Calculated properties

compound; space group; system; method; remark; electron effective mass [m_e]
tetragonal In2CaTe4; No. 97; biaxial ε∥ = -4.5%, (001) plane; HSE06; -; 0.26
Cs2NaNF6; Fm-3m; -; SCAN+rVV10; -; 1.54
orthorhombic Sc2S3; No. 70; -; r2SCAN; doubtful; 0.48
orthorhombic ZnSiO3; No. 62; -; r2SCAN+D3(BJ); -; 0.34
monoclinic RuPbO3; No. 11; external pressure of 4 GPa; HSE06+D3; doubtful; 1.15
rhombohedral NbAu3SeTe3; No. 160; -; HSE06; doubtful; 1.05
Ga5AlP4Sb2; Pmm2; -; r2SCAN; doubtful; 0.17
cubic LiCs2NF6; No. 225; external pressure of 9 GPa; WC; -; 1.79
Cs3SbF6; R3; -; PBEsol; -; 1.39
monoclinic FeKSe2; No. 15; -; PBEsol; doubtful: the gap is so narrow that the bands may be inverted; 2.09
Zn2P2O7; P21/c; -; SCAN; -; 0.43
monoclinic AgNa5As2S8; No. 6; -0.75% strain applied along the [010] axis; PBEsol; doubtful; 0.39
trigonal Al2LuYO6; No. 164; -; r2SCAN; -; 0.40
rhombohedral LaFCl2; No. 160; -; rev-vdW-DF2; doubtful: the pseudopotential, basis or grid may have caused an error; 2.12
cubic NbPbSrNaO6; No. 216; -; BEEF-vdW; -; 0.28
rhombohedral TaK3SeTe3; No. 160; -1% strain applied along the [0001] axis; HSE06; -; 0.98
CsKInBi; R3m; at 2 GPa; HSE06; -; 0.36
trigonal InBN2; No. 156; -; PBEsol+SOC; -; 0.18
rhombohedral CuAg4Cl5; No. 160; -; r2SCAN; -; 0.30
tetragonal Cd2GeSe4; No. 121; -; r2SCAN; -; 0.19
tetragonal B2AsN; No. 115; -; GFN1-xTB (tight binding); -; 0.76
TlInCdGeTe4; I222; -; r2SCAN; doubtful; 0.35
orthorhombic Rb2KCs3O6; No. 44; (001) biaxial strain, ε∥ = +2.4%, ε⊥ = 0; r2SCAN; -; 0.64
1T-PtS2; -; -; HSE06+D3; -; 0.32